When polar orthorhombic ZrO2 (space group 29) with cation-site Zn at 3.12% and compensating O vacancies on 1.56% of the O sublattice ((111) film at 0% biaxial strain, one quasi-random Zr31ZnO63 cell, single domain, axis 1 the long one and 3 along the polarization as counted from fluorite) is calculated with LDA (remark: not checked against measurements), the C11 is 372 GPa, the C22 is 375 GPa, the C33 is 368 GPa, the C23 is 129 GPa, the C13 is 122 GPa and the C12 is 151 GPa.

When wurtzite Al0.75Sc0.25N co-doped with Ca (2.08% of cation sites) and Si (2.08% of cation sites) (stress-free, one quasi-random Al34Sc12SiCaN48 cell, single domain) is calculated with r2SCAN+rVV10 (remark: not checked against measurements), the C11 is 322 GPa, the C12 is 145 GPa, the C13 is 128 GPa, the C33 is 252 GPa and the C44 is 101 GPa.

When ZrO2 in the polar orthorhombic Pca2_1 phase ((001) film at +1% biaxial strain, single domain, axis 1 the long one and 3 along the polarization as counted from fluorite) is calculated with LDA (remark: not checked against measurements), the C11 is 366 GPa, the C22 is 385 GPa, the C33 is 355 GPa, the C23 is 124 GPa, the C13 is 114 GPa and the C12 is 140 GPa.

When wurtzite GaN with Sr on 12.5% of the cation sites and Hf on 12.5% of the cation sites (stress-free, one quasi-random Ga36Sr6Hf6N48 cell, single domain) is calculated with HSE (remark: not checked against measurements), the C11 is 256 GPa, the C12 is 120 GPa, the C13 is 102 GPa, the C33 is 257 GPa and the C44 is 70 GPa.

We ran HSE on hexagonal wurtzite Al0.75Sc0.25N with a cation-site Ca fraction of 4.17% and an anion-site O fraction of 4.17% (stress-free, one quasi-random Al34Sc12Ca2N46O2 cell, single domain) (remark: not checked against measurements) and found that its C11 is 314 GPa, its C12 is 144 GPa, its C13 is 126 GPa, its C33 is 233 GPa and its C44 is 102 GPa.

When wurtzite-type GaN with antimony substituted on 16.7% of the cation sites (stress-free, one quasi-random Ga40Sb8N48 cell, single domain) is calculated with LDA (remark: not checked against measurements; the gap is narrow, which makes responses unsure), the C11 is 294 GPa, the C12 is 112 GPa, the C13 is 99 GPa, the C33 is 309 GPa and the C44 is 78 GPa.

When wurtzite GaN co-doped with Ca (16.7% of cation sites) and Ta (8.33% of cation sites) (stress-free, one quasi-random Ga36Ca8Ta4N48 cell, single domain) is calculated with HSE (remark: not checked against measurements), the C11 is 267 GPa, the C12 is 119 GPa, the C13 is 103 GPa, the C33 is 253 GPa and the C44 is 70 GPa.

We ran LDA on polar orthorhombic HfO2 (space group 29) with cation-site Dy at 6.25% and compensating O vacancies on 1.56% of the O sublattice (stress-free, one quasi-random Hf30Dy2O63 cell, single domain, axis 1 the long one and 3 along the polarization as counted from fluorite) (remark: not checked against measurements) and found that its C11 is 406 GPa, its C22 is 398 GPa, its C33 is 389 GPa, its C23 is 136 GPa, its C13 is 134 GPa and its C12 is 167 GPa.